First-principles data

compound	symmetry	case	functional	remark	result
Zintl phase sodium thallide	-	-	DFT (PBE)	-	density of states within about 0.4 eV of the Fermi level 0.424 states/eV per atom
Na4Li2MnCl8	I4/mmm	-	HSE06 hybrid DFT	-	calculated band gap 5.34 eV
α-platinum(IV) oxide	P-3m1	nanosheet, N = 5 layers	PBE+D3(BJ)	-	electron affinity 5.56 eV
Si₆C₅Ge	P1	B on the C site (site 3 of 5), 1 in every 10 substituted	GFN1-xTB (tight binding)	-	density of states within about 0.4 eV of the Fermi level 0.074 states/eV per atom
Cs₃TaO₈	I-42m	Cl on the O site (site 1 of 2), 1 in every 16 substituted	SevenNet-0 (machine-learned potential)	-	substitution energy -0.72 eV
Ga5P2AsSb2	Cm	-	DFT (PBEsol)	-	lattice constant a 13.46 Å; lattice constant b 4.070 Å; lattice constant c 9.943 Å
HfZrN2	I41/amd	neutral Zr-on-Hf antisite, 32-atom cell	r2SCAN meta-GGA	-	density of states within about 0.4 eV of the Fermi level 0.311 states/eV per atom
WHf2MoSe8	Pmm2	-	DFT-LDA	doubtful: it includes the strain energy of another functional's geometry	energy of mixing from WMo3Se8 and WHf3Se8 in the Pmm2 structure 49.51 meV/atom